Computed values

hexagonal CSi (space group P63mc), V substituting for Si at the 90° Si-core basal Shockley partial, 4H polytype, Burgers vector 1/3⟨1-100⟩, line along ⟨11-20⟩, glide plane (0001), core structure: glide set, with the double-period reconstruction, one defect per 12.3 Å of line; r2SCAN meta-GGA (remark: this method missed its lab check in Si); binding energy to the dislocation (positive if they attract, Fermi level 0.48 eV above the valence band) 0.55 eV; binding energy to the dislocation (positive if they attract, Fermi level 2.4 eV above the valence band) 1.07 eV
cubic Si (space group Fd-3m), Al_i at the Frank partial (vacancy type), Burgers vector 1/3⟨111⟩, line along ⟨110⟩, fault plane (111), core structure: 5/7 ring, with every atom fourfold, one defect per 15.4 Å of line; dielectric-dependent r2SCAN hybrid on r2SCAN geometries (remark: the same calculation in r2SCAN missed its lab check); binding energy to the dislocation (positive if they attract, Fermi level at mid-gap, charge 0 at the core and +1 in the bulk) 1.67 eV
cubic AsGa (space group F-43m), H_i at the 90° As-core Shockley partial, Burgers vector 1/6⟨112⟩, line along ⟨110⟩, glide plane (111), core structure: glide set, with the double-period reconstruction, one defect per 16.0 Å of line; r2SCAN meta-GGA (remark: this method missed its lab check in Si; includes the potential of a charged line, which depends on the cell); binding energy to the dislocation (positive if they attract, Fermi level at mid-gap, charge -1 at the core and +1 in the bulk) 1.31 eV; binding energy to the dislocation (positive if they attract, charge -1) 1.75 eV
cubic Mo (space group Im-3m), Os_Mo at the 1/2⟨111⟩ screw dislocation, b = 1/2⟨111⟩, line direction ⟨111⟩, defect spacing of 8.1 Å along the line; DFT (PBEsol) (remark: the same calculation in r2SCAN missed its lab check in other metals); binding energy to the dislocation (positive if they attract) 0.47 eV